Computed values

With r²SCAN, we obtain for the (110) surface of titanium monohydride (#225) a surface formation energy of 1.9 J/m².

Calculations on Cu2HfO5 (P21) with r2SCAN+U yield a volume of 11 Å³/atom.

Calculations on Ga<sub>3</sub>LaO<sub>6</sub> (#62) with r²SCAN yield a magnetic moment per atom of 0.0 μB/atom.

With r2SCAN+U, we obtain for post-perovskite CoNaF<sub>3</sub> a bulk modulus of 72 GPa.

Calculations on RhSr<sub>2</sub>Se<sub>3</sub>F (#14) with r²SCAN yield a ΔH<sub>f</sub> of -1.9 eV per atom.

Calculations on Ba2Cu5O10 (P2/m) with r²SCAN yield a computed E<sub>g</sub> of 0.0 eV.

With r2SCAN+rVV10, we obtain for InCuAsO<sub>5</sub> (#84) a ΔH<sub>f</sub> of -1.4 eV per atom.

Calculations on HfGaO<sub>3</sub> (#14) with the learned potential PET-MAD, at its own relaxed structure and not DFT's yield a V<sub>0</sub> (MLIP-relaxed structure) of 13.24 Å³/atom, an E<sub>f</sub> (MLIP energies, MLIP-relaxed geometries) of -2.941 eV per atom and a MLIP energy above competing phases (MLIP-relaxed structures) of 43 meV per atom.

With r²SCAN, we obtain for HfBa<sub>2</sub>OS<sub>3</sub> (#58) a ΔH<sub>f</sub> of -2.4 eV per atom.

Calculations on Ga<sub>3</sub>ScO<sub>6</sub> (#33) with r²SCAN yield a volume of 11 Å³/atom.

Calculations on PtY<sub>2</sub>Ge (#38) with the RPA on formation and cohesion (on r2SCAN's orbitals) yield a formation energy in the random phase approximation of -1.15 eV per atom and a RPA atomization energy per atom of 5.65 eV per atom.

Calculations on SnZnCu<sub>6</sub> (#25) with r²SCAN yield a magnetic moment per atom of 0.0 μB/atom.

With r2SCAN+rVV10, we obtain for CrRuTe3 (P-6m2) (remark: the magnetic order is undecided) a magnetic moment per atom of 0.6 μB/atom.

Calculations on Al<sub>3</sub>Ni<sub>9</sub>Mn<sub>4</sub>B<sub>2</sub> (#166) with r²SCAN yield a mass density of 6.91 g cm⁻³, an energy above the lowest-energy combination of other phases of 137 meV per atom, an atomization energy per atom of 4.65 eV per atom and a density of states at the Fermi energy of 0.38 per eV per atom.

With r²SCAN, we obtain for cubic antiperovskite Mg<sub>3</sub>PN a ΔH<sub>f</sub> of -0.9 eV per atom.

With r²SCAN, we obtain for BaCaSi (Pnma) a modulus of elasticity in shear of 20 GPa and a Young's modulus of 51 GPa.